Computed values

Zn$_{5}$Ti$_{2}$Si in Pbam by DFT-r2SCAN -> 3d-projected local density of states at the Fermi level per eV per titanium atom 1.08, 3d-projected local density of states at the Fermi level per eV per zinc atom 0.010, 3p-projected local density of states at the Fermi level per eV per silicon atom 0.071
La$_{2}$SiP in Cmcm by r2SCAN+rVV10 -> 5d-projected local density of states at the Fermi level per eV per lanthanum atom 0.66, 4f-projected local density of states at the Fermi level per eV per lanthanum atom 0.043, 3p-projected local density of states at the Fermi level per eV per silicon atom 0.13, 3p-projected local density of states at the Fermi level per eV per phosphorus atom 0.049
Ni$_{4}$Y$_{3}$ in Immm by DFT-r2SCAN -> 4d-projected local density of states at the Fermi level per eV per yttrium atom 0.61, 3d-projected local density of states at the Fermi level per eV per nickel atom 0.60
Ca6Ge5N2 in Pmmn by DFT-r2SCAN -> 3d-projected local density of states at the Fermi level per eV per calcium atom 0.093, 4s-projected local density of states at the Fermi level per eV per germanium atom 0.003, 4p-projected local density of states at the Fermi level per eV per germanium atom 0.14, 2p-projected local density of states at the Fermi level per eV per nitrogen atom 0.049
Zn$_{3}$La$_{2}$Ge in Fmmm by DFT-r2SCAN -> 5d-projected local density of states at the Fermi level per eV per lanthanum atom 1.08, 4f-projected local density of states at the Fermi level per eV per lanthanum atom 0.088, 3d-projected local density of states at the Fermi level per eV per zinc atom 0.010, 4s-projected local density of states at the Fermi level per eV per germanium atom 0.010, 4p-projected local density of states at the Fermi level per eV per germanium atom 0.13
MnSc$_{2}$Si in Amm2 by DFT-r2SCAN -> 3d-projected local density of states at the Fermi level per eV per scandium atom 0.65, 3d-projected local density of states at the Fermi level per eV per manganese atom 0.55, 3p-projected local density of states at the Fermi level per eV per silicon atom 0.26
Ir$_{2}$Mg$_{3}$La in C2/m by DFT-r2SCAN -> 5d-projected local density of states at the Fermi level per eV per lanthanum atom 0.47, 4f-projected local density of states at the Fermi level per eV per lanthanum atom 0.051, 5d-projected local density of states at the Fermi level per eV per iridium atom 0.34
Ru$_{4}$Sc$_{11}$ in Fm$\bar{3}$m by DFT-r2SCAN -> 3d-projected local density of states at the Fermi level per eV per scandium atom 0.43, 4d-projected local density of states at the Fermi level per eV per ruthenium atom 0.18